Calculated properties

| formula | symmetry | case | functional | remark | result | experiment |
|---|---|---|---|---|---|---|
| In5Ga2P5As2 | Cm | zinc at the indium position (site 1 of 5), substituted fraction x = 1/15 | DFT-HSE06 | - | computed gap between filled and empty levels 0.000 eV | - |
| Al3N2P | I-4m2 | - | DFT (LDA) | - | computed gap between filled and empty levels 0.097 eV | - |
| CaGa4O7 | C2/c | phosphorus at the oxygen position (site 1 of 4), substituted fraction x = 1/14 | AM05 | - | computed gap between filled and empty levels 0.000 eV | - |
| ordered In0.25Ga0.75As | Pm | neutral vacancy on the arsenic sublattice (site 3 of 4), 32-atom supercell | DFT-PBEsol | - | computed gap between filled and empty levels 0.000 eV | - |
| Zn2Cr3GaSe8 | R-3m | neutral vacancy on the selenium sublattice (next to 2 Cr, 1 Ga and 1 Zn), 28-atom supercell | DFT-PBEsol | not the ground state; doubtful: the moment doesn't fit the electron count, so bands are partly filled on this k-mesh | computed gap between filled and empty levels 0.000 eV | - |
| stannite-type Cu2ZnSiTe4 | - | antimony at the copper position, substituted fraction x = 1/8 | DFT-r2SCAN | - | computed gap between filled and empty levels 0.000 eV | - |
| In5Al2As7 | I-4m2 | Hg substituting for In (site 1 of 3), 1 in 10 | RS-DDH | - | computed gap between filled and empty levels 0.000 eV | - |
| BiAs3Se6 | P21/m | antimony at the selenium position (site 2 of 6), substituted fraction x = 1/24 | DFT-r2SCAN | - | computed gap between filled and empty levels 0.000 eV | - |
| chalcopyrite CdGeAs2 | I-42d | - | MS1 | - | computed gap between filled and empty levels 0.053 eV | - |
| chalcopyrite zinc tin arsenide | I-42d | scandium at the tin position, substituted fraction x = 1/10 | DFT-PBEsol | - | computed gap between filled and empty levels 0.000 eV; computed widest gap near the Fermi level 0.224 eV | undoped ZnSnAs2 (chalcopyrite, I-42d): band gap 0.73 eV (300 K) |
| AuCuF6 | R-3 | Zn substituting for Au, 1 in 4 | DFT-HSE06 | - | computed gap between filled and empty levels 0.000 eV; net spin moment of the cell 3 μB; largest spin moment on one atom 1.025 μB | - |
| Mg3Cd3S2Se4 | P3m1 | antimony at the cadmium position (next to 3 S and 1 Se), substituted fraction x = 1/12 | DD-r²SCANH | - | computed gap between filled and empty levels 1.698 eV; net spin moment of the cell 1 μB; largest spin moment on one atom 0.384 μB | - |
| KH3Cu2P2O8F2 | C2/m | neutral O vacancy (site 2 of 3), 36-atom cell | HISS | - | computed gap between filled and empty levels 3.679 eV; net spin moment of the cell 4 μB; largest spin moment on one atom 0.827 μB | - |
| Ba2Zr2O5 | P4/mmm | calcium at the barium position (8-fold site), substituted fraction x = 1/8 | DFT-PBEsol | doubtful | computed gap between filled and empty levels 0.000 eV | - |
| cubic zinc nitride | - | gallium at the zinc position, substituted fraction x = 1/24 | r²SCAN+D3(BJ) | - | computed gap between filled and empty levels 0.000 eV | - |
| CsRbMgSn | Amm2 | neutral antisite magnesium on the tin sublattice (site 1 of 2), 32-atom supercell | TM | doubtful: the moment doesn't fit the electron count, so bands are partly filled on this k-mesh | computed gap between filled and empty levels 0.000 eV | - |
| ordered Sn0.0625Ge0.0625Si0.875 | I-4m2 | neutral vacancy on the silicon sublattice (next to 4 Si), 32-atom supercell | DFT-HSE06 | - | computed gap between filled and empty levels 0.000 eV | - |
| TiSnTe4 | I-4 | - | DFT-PBEsol | - | computed gap between filled and empty levels 0.000 eV | - |
| HgGa4Sb4Se | Cm | tellurium at the antimony position (site 4 of 4), substituted fraction x = 1/12 | SCAN+rVV10 | - | computed gap between filled and empty levels 0.000 eV | - |
| stannite-type Cu2HgSnTe4 | - | palladium at the mercury position, substituted fraction x = 1/4 | DFT-HSE06 | - | computed gap between filled and empty levels 0.000 eV | - |
| Cd3InGaO6 | R3m | nitrogen at the oxygen position (site 5 of 6), x_N = 16.7% | DFT-PBEsol | - | computed gap between filled and empty levels 0.000 eV | - |
| zincblende gallium nitride | - | vanadium at the gallium position, substituted fraction x = 1/16 | DSH | - | computed gap between filled and empty levels 3.327 eV; net spin moment of the cell 2 μB; largest spin moment on one atom 1.661 μB | - |
| Ge2SiN4 | I-42d | aluminum at the germanium position, x_Al = 25% | DD-r²SCANH | - | computed gap between filled and empty levels 0.000 eV; net spin moment of the cell 1 μB; largest spin moment on one atom 0.119 μB | - |
| n = 2 Ruddlesden–Popper Sr3Ti2O7 | - | cadmium at the titanium position, substituted fraction x = 1/8 | DFT-HSE06 | - | computed gap between filled and empty levels 0.000 eV | - |